Calculated properties

crystal; symmetry; method; result
C₇H₁₃Cl₃HgN₂; Cc; r²SCAN+rVV10; "bulk modulus divided by modulus of rigidity 2.41; longitudinal acoustic velocity 2.68 km/s; shear-wave speed c_s 1.38 km/s; Debye sound velocity v_D 1.55 km/s; Θ_D 204 K; κ_L,min 0.59 W/(m K)"
CaHg₄F₁₀; I4/m; r2SCAN; "average Bader charge of Ca 1.70 e; average Bader charge of Hg 1.38 e; average Bader charge of F -0.72 e"
Sc₄BiAs₂; Cmcm; r2SCAN; heat of formation -1.16 eV/atom
PbFe₃O(PO₄)₃; P2₁/m; r²SCAN+U shifted to the HSE06 gap; "n (λ = 589 nm, E at 10° to c) 1.94; refractive index at 589 nm nearly normal to the bc plane 1.96; refractive index along the b axis at 589 nm 1.98"